Computed values

Compound & Symmetry & Theory & Result & measured \\
\hline
Hf2ZrPd4Si4 & Immm & r2SCAN & absorption of a small sphere in water (400 to 700 nm) 13 μm²/μm³; absorption of a small sphere in water (700 to 1350 nm) 4.6 μm²/μm³ & - \\
Ca(IO3)2·H2O & P21/c & r2SCAN & energy above hull 3 meV/atom; cohesive energy 3.53 eV/atom; density 4.26 g/cm³; formation energy with spin-orbit coupling -1.088 eV/atom & density = 4.24 g/cm³ (brüggenite, single crystal, measured specific gravity), formation enthalpy = -309.1 kcal/mol for Ca(IO3)2(H2O)1 (298 K) \\
CrZr6I12 & R-3 & r²SCAN+rVV10 & distance to the next valence band 0.00 eV & - \\
BaAl2Sb2 & R-3m & r²SCAN+rVV10 & quadrupole coupling size (Al) 9.29 MHz; highest NQR line (Al) 2.79 MHz; field gradient Vzz (Sb) -11.9 ×10²¹ V/m²; field gradient's asymmetry (Sb) 0.00; quadrupole coupling size (Sb) 156 MHz; highest NQR line (Sb) 46.7 MHz & - \\
ZrTa3N6 & P21/m & r2SCAN & volume 11.0 Å³ per atom & - \\
NiAuAs4 & P21/c & r2SCAN & states at Fermi level with spin-orbit coupling 0.45 per eV per atom & - \\
NaSr2AcS4 & P2/m & r²SCAN+rVV10 & energy of formation -2.28 eV per atom & - \\
Sc2Pt3Al & R-3m & r2SCAN & states at the Fermi level per eV per atom of its element (Sc 3d) 0.62; states at the Fermi level per eV per atom of its element (Pt 5d) 0.17; states at the Fermi level per eV per atom of its element (Al 3p) 0.50 & - \\
CuBeAsO4 & I-4 & r2SCAN & nearest neighbours (Be–O) 1.63 Å; nearest neighbours (As–O) 1.70 Å; nearest neighbours (Cu–O) 2.10 Å & - \\
Ca6Si2O & P21/c & r2SCAN & nearest neighbours (Ca–O) 2.40 Å; nearest neighbours (Ca–Si) 3.00 Å & - \\
FrFeSe2 & C2/c & r²SCAN+rVV10 & volume 33.1 Å³ per atom & - \\
Rb4ZrS4 & P42/nmc & r²SCAN+rVV10 & electron mass (in the ab plane) 0.64 m_e; electron mass (along c) 2.2 m_e & - \\